Calculations on *CH3CH2I → *CH2CH2I + *H on Ir(111) predosed with iodine to 4.8 atoms nm⁻² (1.03 nm² cell) with rev-vdW-DF2 (remark: the layer rearranges into a higher form than its reference, and a lower one may exist) yield a C-H distance in the transition state (breaking bond) of 1.53 Å, a magnitude of the transition state's imaginary frequency (rigid slab) of 759 cm-1, a net Bader charge on the adsorbate in the transition state of 0.21 e and a zero-point correction to the forward barrier of -0.14 eV. With rev-vdW-DF2, we obtain for the reaction Rh(acac)(cod)* → Rh(CH3C(O)CHC(CH2)O)(cod)* + H* on Rh(111) precovered with 7.6 O per nm² (1.57 nm² cell, acac: acetylacetonate, cod: 1,5-cyclooctadiene) (remark: the layer has a lower arrangement that the search missed; the layer rearranges into a higher form than its reference, and a lower one may exist; the search may have missed a lower arrangement of the layer) a C-H distance in the transition state (breaking bond) of 1.53 Å, a magnitude of the transition state's imaginary frequency (rigid slab) of 874 cm-1, a net Bader charge on the adsorbate in the transition state of 0.02 e and a zero-point correction to the forward barrier of -0.14 eV. Calculations on *CH3OH → *CH2OH + *H on Ru(0001) predosed with oxygen to 11.8 atoms nm⁻² (1.02 nm² cell) with rev-vdW-DF2 (remark: the barrier may be too high, as the path starts above the reactants' lowest state) yield a C-H distance in the transition state (breaking bond) of 1.74 Å, a magnitude of the transition state's imaginary frequency (rigid slab) of 738 cm-1, a net Bader charge on the adsorbate in the transition state of 0.11 e and a zero-point correction to the forward barrier of -0.17 eV.